First-principles data

crystal; space group; case; method; remark; ²⁹Si isotropic hyperfine coupling constant [MHz]; b(²⁹Si) (A∥ = a + 2b) [MHz]
diamond cubic Si; Fd-3m; S on Si's site next to interstitial H, charge 0, spin 1/2, about C3v symmetry, nucleus: Si with 4 Si at 2.36 to 2.37 Å, 5.91 Å from the atom with the most spin, mean of 6 alike; PBEsol on HSE06 geometries; "the cell is far too small for this state; the isotropic part lacks core polarization"; -14.8; -0.48
4H-SiC; P63mc; Mg-Sc pair (Mg_Si–Sc_Si), 4H polytype, charge +1, spin 2, on the hexagonal site of Si and the quasi-cubic site of Si, about Cs symmetry, nucleus: Si with 4 C at 1.86 to 1.89 Å, 5.98 Å from the atom with the most spin, mean of 2 alike; PBEsol on HSE06 geometries; "the ground state is unsure; not a gapped ground state in this method; the isotropic part lacks core polarization"; 5.03; -0.48